rev-vdW-DF2 gives the transfer of one hydrogen atom from adsorbed CH3NH to the Mo/N-terminated β-Mo2N(001) surface to leave adsorbed CH3N a N–H distance in the transition state, breaking bond of 1.34 Å, a rigid-slab imaginary frequency at the first-order saddle point, given as a positive number of 988 cm^-1, a q_Bader(ads) at the TS of -0.74 e and a zero-point vibrational energy correction to the forward reaction barrier of -0.16 eV. rev-vdW-DF2 predicts that the elementary step *NH → *H + *N on the Co/Si-terminated (110) surface of CoSi2 has a N–H distance in the transition state, breaking bond of 1.49 Å, a rigid-slab imaginary frequency at the first-order saddle point, given as a positive number of 1351 cm^-1, a q_Bader(ads) at the TS of -1.73 e and a zero-point vibrational energy correction to the forward reaction barrier of -0.17 eV. rev-vdW-DF2 gives the reaction CHNH* → HCN* + H* on Ni(111) a N–H distance in the transition state, breaking bond of 1.27 Å, a rigid-slab imaginary frequency at the first-order saddle point, given as a positive number of 1138 cm^-1, a q_Bader(ads) at the TS of -0.63 e and a zero-point vibrational energy correction to the forward reaction barrier of -0.23 eV. rev-vdW-DF2 predicts that the reaction Ti(NH2)CpCl2* → TiCp(NH)Cl2* + H* on N/Ti-terminated TiN(100) (remark: further bonds break past the saddle) has a N–H distance in the transition state, breaking bond of 1.45 Å, a rigid-slab imaginary frequency at the first-order saddle point, given as a positive number of 1094 cm^-1, a q_Bader(ads) at the TS of -0.59 e and a zero-point vibrational energy correction to the forward reaction barrier of -0.17 eV. rev-vdW-DF2 predicts that the bond-breaking step that turns adsorbed NH2 into adsorbed NH plus hydrogen adatom on Co/Si-terminated CoSi(100) has a N–H distance in the transition state, breaking bond of 1.54 Å, a rigid-slab imaginary frequency at the first-order saddle point, given as a positive number of 1005 cm^-1, a q_Bader(ads) at the TS of -0.97 e and a zero-point vibrational energy correction to the forward reaction barrier of -0.19 eV. rev-vdW-DF2 gives H transfer from N2H4* to hfac* to form Hhfac* and NH2NH* on the Rh(211) surface (Hhfac: hexafluoroacetylacetone (enol), hfac: hexafluoroacetylacetonate) a N–H distance in the transition state, breaking bond of 1.50 Å, a dTS(O-H), forming bond of 1.09 Å, a rigid-slab imaginary frequency at the first-order saddle point, given as a positive number of 339 cm^-1, a q_Bader(ads) at the TS of -0.81 e and a zero-point vibrational energy correction to the forward reaction barrier of -0.09 eV. rev-vdW-DF2 predicts that the reaction NH3* → NH2* + H* on Mo(110) precovered with 5.3 Cl per nm² (1.12 nm² cell) (remark: the layer rearranges into a higher form than its reference, and a lower one may exist) has a N–H distance in the transition state, breaking bond of 1.35 Å, a rigid-slab imaginary frequency at the first-order saddle point, given as a positive number of 1301 cm^-1, a q_Bader(ads) at the TS of -0.28 e and a zero-point vibrational energy correction to the forward reaction barrier of -0.19 eV. rev-vdW-DF2 gives the reaction NH3* + Br* → NH2* + HBr* on Al-terminated Al3Ti(110) (remark: a lower path, on which other bonds change too, may exist) a N–H distance in the transition state, breaking bond of 1.68 Å, a dTS(H-Br), forming bond of 1.55 Å, a rigid-slab imaginary frequency at the first-order saddle point, given as a positive number of 347 cm^-1, a q_Bader(ads) at the TS of -0.87 e and a zero-point vibrational energy correction to the forward reaction barrier of -0.16 eV. rev-vdW-DF2 gives the reaction CH3NHC* → CH3NC* + H* on Ni-terminated δ-Ni2Si(100) (axes b < a < c) a N–H distance in the transition state, breaking bond of 1.24 Å, a rigid-slab imaginary frequency at the first-order saddle point, given as a positive number of 912 cm^-1, a q_Bader(ads) at the TS of -0.18 e and a zero-point vibrational energy correction to the forward reaction barrier of -0.21 eV. rev-vdW-DF2 predicts that bond cleavage in N2H4* to yield NH2NH* and H* on Ru(0001) with an acetylacetonate adlayer of 1.9 ligands nm⁻² (1.59 nm² cell, acac: acetylacetonate) (remark: the barrier may be far too high, as the path may not begin at the reactant's lowest pose) has a N–H distance in the transition state, breaking bond of 1.44 Å, a rigid-slab imaginary frequency at the first-order saddle point, given as a positive number of 1265 cm^-1, a q_Bader(ads) at the TS of -0.06 e and a zero-point vibrational energy correction to the forward reaction barrier of -0.27 eV. rev-vdW-DF2 predicts that CNH2* → CNH* + H* on the Si-terminated tetragonal WSi2(112) surface (remark: the surface itself rearranges) has a N–H distance in the transition state, breaking bond of 1.47 Å, a rigid-slab imaginary frequency at the first-order saddle point, given as a positive number of 1306 cm^-1, a q_Bader(ads) at the TS of -1.02 e and a zero-point vibrational energy correction to the forward reaction barrier of -0.19 eV. rev-vdW-DF2 predicts that the CH3NH* → CH3N* + H* step on the Si-terminated IrSi(011) slab (axes b < a < c) has a N–H distance in the transition state, breaking bond of 1.55 Å, a rigid-slab imaginary frequency at the first-order saddle point, given as a positive number of 1022 cm^-1, a q_Bader(ads) at the TS of -0.79 e and a zero-point vibrational energy correction to the forward reaction barrier of -0.18 eV. rev-vdW-DF2 predicts that (CH3)3CNH(ads) → (CH3)3CN(ads) + H(ads) on Si-terminated Mo5Si3(110) has a N–H distance in the transition state, breaking bond of 1.52 Å, a rigid-slab imaginary frequency at the first-order saddle point, given as a positive number of 1218 cm^-1, a q_Bader(ads) at the TS of -0.94 e and a zero-point vibrational energy correction to the forward reaction barrier of -0.20 eV. rev-vdW-DF2 gives the reaction Ta(NH2)F* → Ta(HF)(NH)* on N-terminated ε-TaN(10-11) a N–H distance in the transition state, breaking bond of 2.64 Å, a dTS(F-H), forming bond of 0.96 Å, a rigid-slab imaginary frequency at the first-order saddle point, given as a positive number of 228 cm^-1, a q_Bader(ads) at the TS of 0.46 e and a zero-point vibrational energy correction to the forward reaction barrier of -0.12 eV. rev-vdW-DF2 predicts that the bond-breaking step that turns adsorbed CNH2 into adsorbed CNH plus hydrogen adatom on Al/Rh-terminated RhAl(110) (remark: a much lower path may exist) has a N–H distance in the transition state, breaking bond of 1.25 Å, a rigid-slab imaginary frequency at the first-order saddle point, given as a positive number of 1044 cm^-1, a q_Bader(ads) at the TS of -0.22 e and a zero-point vibrational energy correction to the forward reaction barrier of -0.20 eV. rev-vdW-DF2 predicts that the CHNH* → HCN* + H* step on the Si-terminated PtSi(011) slab (axes b < a < c) has a N–H distance in the transition state, breaking bond of 1.78 Å, a rigid-slab imaginary frequency at the first-order saddle point, given as a positive number of 575 cm^-1, a q_Bader(ads) at the TS of -0.90 e and a zero-point vibrational energy correction to the forward reaction barrier of -0.21 eV.